Calculations on CoGe (space group Pm-3m, No. 221) with r²SCAN yield a magnetic moment per atom of 0.46 Bohr magnetons per atom.